DFT results

compound & case & functional & remark & thermochemical threshold at 0 K [eV] \\
\hline
the gas-phase ion-pair formation e⁻ + CoMe(CO) → CoMe⁻ + CO⁺ + e⁻ & - & B2GP-PLYP-D3(BJ)//ωB97X-D3(BJ) & not checked against measurements; a ground state's spin is unsure & 15.56 \\
gas-phase ion-pair formation e⁻ + SiMe2(SiMe3) → SiMe2⁻ + SiMe3⁺ + e⁻ & - & B2GP-PLYP-D3(BJ)//ωB97X-D3(BJ) & not checked against measurements & 8.17 \\
dissociative electron ionisation of an isolated SiCl$_3$(NSi$_2$H$_6$) molecule into SiCl$_3$⁺, neutral NSi$_2$H$_6$ and 2 outgoing electrons & - & CCSD(T)//ωB97X-D3(BJ) & not checked against measurements & 12.89 \\
the gas-phase dissociative ionization e⁻ + ZrCl2(OtBu) → ZrCl(OtBu) + Cl⁺ + 2 e⁻ & - & ωB97M-V//ωB97X-D3(BJ) & not checked against measurements; a ground state's spin is unsure & 18.42 \\
the gas-phase dissociative ionization e⁻ + CFBrI2 → CFI2 + Br⁺ + 2 e⁻ & - & r2SCAN-D4//ωB97X-D3(BJ) & - & 14.12 \\
the gas-phase dissociative electron attachment e⁻ + CFClBr → CFCl⁻ + Br & - & ωB97M-V//ωB97X-D3(BJ) & not checked against measurements & 0.74 \\
dissociative electron ionisation of an isolated SnCl(NH$_2$)$_3$ molecule into SnCl(NH$_2$)$_2$⁺, neutral NH$_2$ and 2 outgoing electrons & - & B2GP-PLYP-D3(BJ)//ωB97X-D3(BJ) & not checked against measurements & 10.33 \\
gas-phase ion-pair process e⁻ + Si$_2$H$_5$(NiPr$_2$) → SiH$_2$(NiPr$_2$)⁺ + SiH$_3$⁻ + e⁻ & parent molecule: (diisopropylamino)disilane & B2GP-PLYP-D3(BJ)//ωB97X-D3(BJ) & not checked against measurements & 7.74 \\
electron-induced dipolar dissociation of gaseous SiHFI$_2$ into I⁻ and SiHFI⁺ & - & CCSD(T)//ωB97X-D3(BJ) & not checked against measurements & 7.87 \\
the gas-phase ion-pair formation e⁻ + GaMeF2 → GaF2⁻ + CH3⁺ + e⁻ & - & r2SCAN-D4//ωB97X-D3(BJ) & not checked against measurements & 10.46 \\
electron-impact dissociative attachment of WF$_4$Cl$_2$ gas forming WF$_3$Cl$_2$ and F⁻ & - & B2GP-PLYP-D3(BJ)//ωB97X-D3(BJ) & not checked against measurements & 1.07 \\
gas-phase ion-pair formation e⁻ + RhCp(C2H4)2 → Rh(C2H4)2⁺ + Cp⁻ + e⁻ & - & ωB97M-V//ωB97X-D3(BJ) & not checked against measurements; a ground state's spin is unsure & 8.51 \\
dissociative electron ionisation of an isolated FeBr(CO)$_3$ molecule into Fe(CO)$_3$⁺, atomic bromine and 2 outgoing electrons & - & ωB97M-V//ωB97X-D3(BJ) & not checked against measurements; far from the other functionals; a ground state's spin is unsure & 9.69 \\
gas-phase dissociative ionization e⁻ + Mo(iPrCp)2H2 → Mo(iPrCp)2H + H⁺ + 2 e⁻ & - & B2GP-PLYP-D3(BJ)//ωB97X-D3(BJ) & not checked against measurements & 16.48 \\
electron-induced fragmentation of gas-phase FeBr into Br⁺, a neutral iron atom and 2 outgoing electrons & - & r2SCAN-D4//ωB97X-D3(BJ) & not checked against measurements; includes a large, rough spin-orbit shift; a ground state's spin is unsure & 15.13 \\
dissociative electron ionisation of an isolated HfFCl$_3$ molecule into HfCl$_3$⁺, atomic fluorine and 2 outgoing electrons & - & ωB97M-V//ωB97X-D3(BJ) & not checked against measurements & 14.63 \\
gas-phase dissociative ionization e⁻ + NbEtF4 → NbEtF3 + F⁺ + 2 e⁻ & - & PBE0-D3(BJ)//ωB97X-D3(BJ) & not checked against measurements & 22.67 \\
gas-phase ion-pair formation e⁻ + WCl5(OiPr) → WCl4(OiPr)⁺ + Cl⁻ + e⁻ & - & r2SCAN-D4//ωB97X-D3(BJ) & not checked against measurements & 6.62 \\
the gas-phase dissociative electron attachment e⁻ + TiF4(NH3) → TiF3(NH3) + F⁻ & - & B2GP-PLYP-D3(BJ)//ωB97X-D3(BJ) & not checked against measurements & 2.08 \\
reaction Ge(GeH$_3$)Cl$_3$(g) + e⁻ → GeCl$_3$⁻(g) + GeH$_3$⁺(g) + e⁻ & - & B2GP-PLYP-D3(BJ)//ωB97X-D3(BJ) & not checked against measurements & 7.06 \\
gas-phase dissociative ionization e⁻ + SiMe3Br → SiMe3 + Br⁺ + 2 e⁻ & - & PBE0-D3(BJ)//ωB97X-D3(BJ) & not checked against measurements & 16.00 \\
free-electron attachment to vapor-phase SO$_2$H$_2$ releasing one oxygen atom and leaving S(O)H$_2$⁻ as a loosely bound adduct of its fragments & - & PBE0-D3(BJ)//ωB97X-D3(BJ) & not checked against measurements & 3.53 \\
the gas-phase dissociative electron attachment e⁻ + SnF2I → SnFI⁻ + F & - & B2GP-PLYP-D3(BJ)//ωB97X-D3(BJ) & not checked against measurements & 1.37 \\
reaction RuH$_2$(CO)$_4$(g) + e⁻ → RuH$_2$(CO)$_3$⁻(g) + CO⁺(g) + e⁻ & - & B2GP-PLYP-D3(BJ)//ωB97X-D3(BJ) & not checked against measurements & 13.93 \\
gas-phase ion-pair formation e⁻ + SnMe2(OMe)2 → SnMe(OMe)2⁺ + CH3⁻ + e⁻ & - & B2GP-PLYP-D3(BJ)//ωB97X-D3(BJ) & not checked against measurements & 9.81 \\
gas-phase dissociative electron attachment e⁻ + ZnMe2(NMe3) → ZnMe(NMe3)⁻ (as loosely held pieces) + CH3 & - & B2GP-PLYP-D3(BJ)//ωB97X-D3(BJ) & not checked against measurements & 2.60 \\
the gas-phase dissociative electron attachment e⁻ + C2HF → CF⁻ + CH & parent molecule: fluoroacetylene & r2SCAN-D4//ωB97X-D3(BJ) & not checked against measurements & 6.88 \\
gas-phase dissociative electron attachment e⁻ + Ru(EtCp)Me(CO)2 → RuMe(CO)2⁻ + EtCp & - & r2SCAN-D4//ωB97X-D3(BJ) & not checked against measurements & 2.06 \\
gas-phase dissociative ionization e⁻ + MoCp(OMe) → Mo(OMe) + Cp⁺ + 2 e⁻ & - & B2GP-PLYP-D3(BJ)//ωB97X-D3(BJ) & not checked against measurements & 12.66 \\
gas-phase dissociative ionization e⁻ + HfF4(OMe2) → HfF3(OMe2)⁺ + F + 2 e⁻ & - & ωB97M-V//ωB97X-D3(BJ) & not checked against measurements & 12.61 \\
gas-phase dissociative ionization e⁻ + BMe(PH3) → BMe⁺ + PH3 + 2 e⁻ & - & PBE0-D3(BJ)//ωB97X-D3(BJ) & not checked against measurements; a ground state's spin is unsure & 9.21 \\
the gas-phase dissociative electron attachment e⁻ + Li(allyl) → Li + allyl⁻ & - & r2SCAN-D4//ωB97X-D3(BJ) & not checked against measurements & 1.63 \\